Calculated properties

(0001)-oriented Hf3TaWSi3N surface (space group P-31m) | DFT (PBEsol) | work function 3.7 eV
Sr4AcAsSe4 (space group P4/nmm) | r2SCAN+rVV10 | energy of formation -2.3 eV per atom
Ni2Sb (space group P-3m1) | r2SCAN meta-GGA | density 7.85 g/cm³ | energy above competing phases 120 meV/atom | cohesive energy 4.00 eV/atom | states at Fermi level 0.96 per eV per atom
Ba2Gd2Co6B6Br (space group I4/mmm) | r2SCAN meta-GGA | volume 15 Å³ per atom
B10O9N4 (space group P-6) | r2SCAN meta-GGA | shear modulus 38 GPa | Young's modulus 90 GPa
double perovskite Sr2AlTaO6 (space group Fm-3m) | r2SCAN meta-GGA | density 6.74 g/cm³ | energy above competing phases -55 meV/atom | cohesive energy 6.59 eV/atom
(010)-oriented K2Cd3Te4 surface (space group Pm) | r2SCAN+rVV10 | surface energy 0.4 J/m²
Ba8ZnB6N12 (space group Fd-3m) | HSE06 hybrid DFT | calculated band gap 3.2 eV
La11Ni8Sb11 (space group C2) | r2SCAN+rVV10 | shear modulus 45 GPa | Young's modulus 113 GPa
Na2ZrSnS4 (space group P2/c), (10-1) surface | r2SCAN+rVV10 | surface energy 0.5 J/m²
Hf3Zr5O15 (space group P1) | r2SCAN meta-GGA | electronic permittivity by r2SCAN 5.63
TaVO4 (space group I41md) | r2SCAN+rVV10 | shear modulus 107 GPa | Young's modulus 280 GPa
Sb2SiO5 (space group Cmc21) | HSE06 hybrid DFT | net moment 0.0 μB per atom
Th3GeSi4 (space group Amm2) | r2SCAN meta-GGA | calculated band gap 0.0 eV
KVTeO6 (space group P-31c), (10-13) surface | r2SCAN meta-GGA (remark: may be polar) | surface energy 0.5 J/m²
CaGe(BO3)2 (space group R-3) | r2SCAN meta-GGA | calculated band gap 5.5 eV